Calculated properties

Within r²SCAN ΔSCF on r²SCAN+rVV10 geometries, an F atom (bonded to 2 W of the surface; one of 2 alike) of reacted CF3 (split into CF (on W) and 2 × F (on W)) on bare W(110) (coverage 0.88 per nm²) (remark: not checked against measurements; other products may be lower) is found to have a F 1s BE shift (after adding the work function of the surface without adsorbates, reference: F attached to H in HF vapor) of -4.94 eV, a F 1s BE shift, initial-state part (adsorbate-free surface WF added, reference: F bonded to H in gas-phase HF) of 0.69 eV and an electronic relaxation part of the work-function-corrected fluorine 1s XPS shift vs. F attached to H in HF vapour (Φ of the adsorbate-free surface added) of -5.63 eV.

Within PBEsol ΔSCF on r²SCAN+rVV10 geometries, an F atom (bonded to Cl; one of 2 alike) of intact adsorbed ClF3 on HfO$_2$ (amorphous, 6.7 surface OH per nm²) (surface coverage 0.84 nm⁻²) (remark: not checked against measurements; one small patch, and a learned potential made the glass; at best metastable, as a reacted form is lower; less sure, as electrons probably drifted into a level that the hole pulls down) is found to have a F 1s binding energy shift with respect to the mean F bonded to Cl in the free ClF$_3$ molecule (2 atoms) of -4.92 eV.